{"compound": "SiO₂ on Si₀.₅Ge₀.₅(001) pseudomorphic to Si", "system": "Si dangling bond (backed by two Si and one Ge, a centre of the Pb family) with added Cl near the interface, 0.9 Å from interface 1 on the Si₀.₅Ge₀.₅ side", "method": "DFT-HSE06", "remark": "one site in one model; the site was built around H, so may be tight; a lower structure may be missing; not checked against measurements", "final-minus-initial energy of the passivation reaction, exchanging atoms with molecular Cl₂, at EF = Ev + Eg/2 of Si₀.₅Ge₀.₅ [eV]": -2.43, "passivation energy ΔE_pass with HCl as precursor and 1/2 H₂ as by-product (negative = exothermic), EF at midgap of Si₀.₅Ge₀.₅ [eV]": -1.46}